DFT results

Q: What does r²SCAN+rVV10 give for a (1 0 0)-oriented surface of cubic intermetallic PtPbBi [F$\bar{4}$3m]?
A: The surface energy per unit area is 0.8 J/m^2.

Q: What does HSE06 with spin-orbit coupling give for Cu3Hg2I7 [C2221]?
A: The calculated E$_{gap}$ is 1.3 eV.

Q: What does r2SCAN give for monoclinic silver magnesium hafnium oxide Ag$_2$MgHfO$_4$ [P2/m]?
A: The magnetic moment is 0.0 μ_B/atom.

Task: estimate the r2SCAN result for the (20-23) surface of KZr2O2N [P63mc] (remark: may be polar).
Answer: surface energy per unit area 1.4 J/m^2

Task: estimate the r²SCAN+U result for tetragonal barium copper oxide BaCuO$_2$ [P4/mmm].
Answer: shear modulus G 63 GPa and tensile modulus 159 GPa

Task: estimate the r²SCAN+rVV10 result for the (0001) surface of Ac5Ge3 [P63/mcm].
Answer: E$_{vac}$ − E$_F$ 2.3 eV

Task: estimate the PBEsol result for a (21$\bar{3}$0)-oriented surface of hexagonal lanthanum lutetium molybdenum antimonide La$_3$Lu$_3$MoSb$_2$ [P$\bar{6}$2m].
Answer: surface energy per unit area 1.0 J/m^2

Q: What does r²SCAN+rVV10 give for orthorhombic AsB$_5$BeLi [Cmce]?
A: The ρ is 3.16 g/cm3, the formation energy with respect to competing phases is 21 meV per atom and the energy of cohesion is 5.27 eV atom⁻¹.

Q: What does PBEsol give for a (01$\bar{1}$3)-oriented surface of trigonal titanium aluminum nitride Ti$_2$Al$_2$N [P$\bar{3}$m1]?
A: The surface energy per unit area is 1.4 J/m^2.

Task: estimate the a search for surface states (r²SCAN+rVV10) result for tetragonal magnesium zinc beryllium telluride MgZnBe$_2$Te$_4$ [I$\bar{4}$].
Answer: calculated energy range of the band gap covered by surface states 0.14 eV, calculated in-gap extent of occupied surface states above the bulk VBM 0.00 eV and calculated band gap narrowing due to unoccupied surface states 0.14 eV

Q: What does r2SCAN give for As2Co2Na [No. 139]?
A: The ρ is 5.68 g/cm3, the formation energy with respect to competing phases is -5 meV per atom, the energy of cohesion is 3.56 eV atom⁻¹ and the electronic density of states at the Fermi level N(E$_F$) is 0.39 per eV per atom.

Q: What does r²SCAN+rVV10 give for orthorhombic terbium iridium selenide TbIrSe$_3$ [Pnma]?
A: The ρ is 9.32 g/cm3 and the formation energy with respect to competing phases is 141 meV per atom.

Task: estimate the r2SCAN result for a (0 0 1)-oriented surface of tetragonal intermetallic NiCuZn$_2$ [P4/mmm] (spin-paired calculation).
Answer: surface energy per unit area 1.4 J/m^2

Q: What does r2SCAN give for cubic Laves phase Co$_2$Nb?
A: The magnetic moment is 1.1 μ_B/atom.

Q: What does r²SCAN+rVV10 give for the (100) surface of Y3Ru2In [Cmcm]?
A: The E$_{vac}$ − E$_F$ is 3.6 eV.

Q: What does r2SCAN give for V16N17 [P1]?
A: The formation enthalpy is -1.3 eV atom⁻¹.

Q: What does r2SCAN give for a (10$\bar{1}$3)-oriented surface of hexagonal tungsten boride WB$_3$ [P6$_3$/mmc]?
A: The surface energy per unit area is 3.2 J/m^2.

Task: estimate the r2SCAN result for C2Cr2Mn [No. 62].
Answer: formation enthalpy 0.0 eV atom⁻¹

Task: estimate the r2SCAN result for orthorhombic magnesium ruthenium silicide MgRuSi [Fdd2] (elements: metals).
Answer: lowest energy change on exchanging the positions of two dissimilar atoms -0.36 eV

Q: What does r2SCAN give for a (3 1 $\bar{2}$)-oriented surface of monoclinic manganese scandium nitride Mn$_4$ScN$_5$ [C2/m]?
A: The surface energy per unit area is 0.9 J/m^2.

Task: estimate the r2SCAN result for monoclinic sodium gadolinium bromide NaGdBr$_4$ [P2/c].
Answer: volume 33 Å³/atom

Task: estimate the BEEF-vdW, on RPBE's structures result for a (0 0 1)-oriented surface of tetragonal As$_2$GeHf$_2$Si [P$\bar{4}$m2] (slab: large).
Answer: BEEF-vdW hydrogen adsorption energy E$_{ads}$ -0.22 eV

Q: What does r2SCAN give for tetragonal nickel iridium phosphide NiIrP [P4/nmm]?
A: The volume is 13 Å³/atom.

Q: What does r2SCAN give for monoclinic thallium calcium vanadium oxide TlCaVO$_5$ [C2/c]?
A: The volume is 14 Å³/atom.